Calculations on MoSe2 under H-MoSTe (Te-Mo-S from the bottom), AbA BcB-stacked bilayer (registry given bottom first, anions in caps, strained to a shared lattice constant a) with HSE06-D3(BJ) on r2SCAN+rVV10 geometries (remark: not checked against measurements) yield a potential step ΔV (upper minus lower vacuum) of -1524.0 mV.
Calculations on an antiparallel bilayer of H-WTe2 on ZrS2 in AbC BaB stacking (registry given bottom first, anions in caps, strained to a shared lattice constant a) with rev-vdW-DF2 (remark: not checked against measurements; rough, as the gap is nearly or fully closed) yield a potential step ΔV (upper minus lower vacuum) of 479.2 mV, an interlayer shear phonon frequency with the layers treated as rigid of 10.4 1/cm and a rigid-layer compressional mode frequency of 31.1 1/cm.